DFT results

At the WC level, I at the Te position (I(Te)) (next to 3 V) in S2 Te2 V1 W1 (P3m1, no. 156) (1-in-8 replacement) (remark: doubtful) shows a DOS within ~0.4 eV of E_F of 0.339 states/eV per atom and a spin polarization around the Fermi energy of -22.86 %.